| formula | system | method | remark | molecular adsorption energy (negative if bound) [eV] |
|---|---|---|---|---|
| bare WC(0001), ending in W | H2 adsorbed, 0.88 nm² supercell | optB88-vdW//r2SCAN+rVV10 | not checked against measurements | -0.41 |
| clean (111) surface of copper | tetrakis(dimethylamido)hafnium adsorbed on a full inhibitor layer of benzotriazole (bound by benzotriazole → C6H4N3* + ½ H2; 4.7 per nm²), 1.48 nm² supercell | rev-vdW-DF2//r2SCAN+rVV10 | not checked against measurements | -0.59 |
| amorphous Si$_{3}$N$_{4}$ with 4.3×10¹⁴ cm⁻² NH$_{2}$ and 4.3×10¹⁴ cm⁻² NH | butylamine adsorbed, 1.16 nm² supercell | HSE06-D3(BJ)//r2SCAN+rVV10 | not checked against measurements; one patch of a glass that a learned potential made; the slab has a lower form | -0.92 |
| amorphous WO$_{3}$, OH coverage 4.1 nm⁻² (native WOx model) | tricarbonyl(2,3-dimethylbutadiene)ruthenium adsorbed, 1.46 nm² supercell | optB88-vdW//r2SCAN+rVV10 | not checked against measurements; one patch of a glass that a learned potential made | -1.00 |
| amorphous SiO$_{2}$ with 4.1 OH/nm² | bis(ethylcyclopentadienyl)ruthenium adsorbed on a full inhibitor layer of dichlorodimethylsilane (bound by SiMe2Cl2 + H* → SiC2H6Cl* + HCl; 2.8 per nm²), less one molecule per cell,, 1.45 nm² supercell | HSE06-D3(BJ)//r2SCAN+rVV10 | not checked against measurements; one patch of a glass that a learned potential made; the slab has a lower form | -0.94 |
| clean (110) surface of tungsten | HfCl4 adsorbed on a full inhibitor layer of iodoethane (bound by EtI → C2H4* + I* + ½ H2; 2.7 per nm²), 1.48 nm² supercell | rev-vdW-DF2//r2SCAN+rVV10 | not checked against measurements | -0.46 |
| clean (0001) surface of ruthenium | (1-ethyl-1,4-cyclohexadiene)(ethylbenzene)ruthenium adsorbed on a full inhibitor layer of (dimethylamino)trimethylsilane (bound by SiMe3(NMe2) → SiC5H14N* + ½ H2; 1.9 per nm²), less one molecule per cell,, 1.57 nm² supercell | optB88-vdW//r2SCAN+rVV10 | not checked against measurements | -1.22 |
| clean (110) surface of molybdenum | dicarbonyl(methylcyclopentadienyl)(nitrosyl)molybdenum adsorbed on a full inhibitor layer of (dimethylamino)trimethylsilane (bound by SiMe3(NMe2) → SiC5H14N* + ½ H2; 2.0 per nm²), less one molecule per cell,, 1.54 nm² supercell | optB88-vdW//r2SCAN+rVV10 | not checked against measurements; the adsorbed molecule has taken so much charge that it has all but reacted | -6.19 |
| Si(100)-(2×1), with one H on each dimer atom, carrying the product of Mo(CO)6 → Mo(CO)5* + CO | H2 adsorbed, 1.18 nm² cell | ωB97M-V//r2SCAN+rVV10 | not checked against measurements | -0.10 |
| amorphous Al$_{2}$O$_{3}$ with 7.2 OH/nm² | MoOCl4 adsorbed on a full inhibitor layer of butylphosphonic acid (bound by BuPO3H2 + OH* → PC4H10O3* + H2O; 5.4 per nm²), less one molecule per cell,, 1.11 nm² supercell | optB88-vdW//r2SCAN+rVV10 | not checked against measurements; includes a rearrangement of the surface; one patch of a glass that a learned potential made; the reference layer relaxed to a lower form; the slab has a lower form | -1.10 |
| amorphous HfO$_{2}$ with 6.7 OH/nm² | hexanethiol adsorbed, 1.19 nm² supercell | HSE06-D3(BJ)//r2SCAN+rVV10 | not checked against measurements; one patch of a glass that a learned potential made | -1.46 |
| pristine (100) surface of TiN | bis(ethylcyclopentadienyl)ruthenium adsorbed on a full inhibitor layer of 1,3-dimethylimidazol-2-ylidene (bound by IMe → C5H7N2* + ½ H2; 3.4 per nm²), 1.78 nm² supercell | optB88-vdW//r2SCAN+rVV10 | not checked against measurements; its electronic state is in doubt | -0.98 |
| amorphous Ta$_{2}$O$_{5}$ with 4.7 OH/nm² | HfCl4 adsorbed on a full inhibitor layer of ethanol (bound by EtOH + OH* → C2H5O* + H2O; 4.7 per nm²), 1.27 nm² supercell | r2SCAN+rVV10 | not checked against measurements; one patch of a glass that a learned potential made; the slab has a lower form | -0.44 |
| bare Si0.5Ge0.5(100), with buckled dimers (p(2×2)) | AsH3 adsorbed, 1.22 nm² cell | HSE06-D3(BJ)//r2SCAN+rVV10 | not checked against measurements; one random arrangement of the alloy | -1.15 |
| bare C54-phase TiSi$_{2}$(001) | tetrakis(dimethylamido)hafnium adsorbed on a full inhibitor layer of pyridine (bound by pyridine → C5H4N* + H*; 3.8 per nm²), 1.57 nm² supercell | optB88-vdW//r2SCAN+rVV10 | not checked against measurements; the slab has a lower form | -0.93 |
| hydroxylated m-ZrO$_{2}$($\bar{1}$11) surface (4.5 bridging OH/nm²) | H2O adsorbed on a full inhibitor layer of acetic acid (bound by AcOH + OH* → C2H3O2* + H2O; 4.5 per nm²), 1.33 nm² supercell | rev-vdW-DF2//r2SCAN+rVV10 | r2SCAN+rVV10 missed its lab check on layers' densities and losses | -1.09 |